Simulation summary

When InAlN2 in P3m1 (+3% uniaxial strain along [0001], other dimensions held) is calculated with r2SCAN, the electron effective mass is 0.15 m_e.

We ran AM05 on monoclinic Ge2SeSn2Te3 in No. 8 (+1.6% uniaxial strain along [001]) and found that its electron effective mass is 0.15 m_e.

When monoclinic CaCd2O4Zn in No. 6 is calculated with PBE+D4, the electron effective mass is 0.18 m_e.

When SnO in Cmc21 (at 6 GPa) is calculated with rev-vdW-DF2, the electron effective mass is 0.22 m_e.

When Ga5AlN6 in R3 (-1.6% biaxial strain in the (0001) plane) is calculated with r2SCAN, the electron effective mass is 0.22 m_e.

When orthorhombic AlGaO4Zn in No. 74 (+2.4% biaxial strain in the (001) plane) is calculated with PBE, the electron effective mass is 0.28 m_e.

When hexagonal C2SiZr in No. 186 (-1% biaxial strain in the (0001) plane) is calculated with PBEsol, the electron effective mass is 0.44 m_e.

When tetragonal Pb3Se2Sn2Te3 in No. 107 (+3% uniaxial strain along [110]) is calculated with PBE (remark: doubtful: the gap is so narrow that the bands may be inverted), the electron effective mass is 0.33 m_e.